formula, case, theory, remark, result
"Br/Ge(100), coverage 1.6 Br nm⁻², adsorbed on the clean p(2×2) buckled-dimer reconstruction", "reaction 1/2 Br2(g) → Br(surface), A = 1.28 nm² per surface cell", HSE06//r2SCAN+rVV10, r2SCAN+rVV10 missed its lab check on metals, mean differential reaction energy over the range from zero to this coverage -1.84 eV
gaseous Fe(CO)3(N2)⁺, "quartet, cation of: tricarbonyl(dinitrogen)iron", PBE0-D3(BJ)//ωB97X-D3(BJ), a ground state's spin is unsure, E_elec(S = 1/2) − E_elec(S = 3/2) 0.10 eV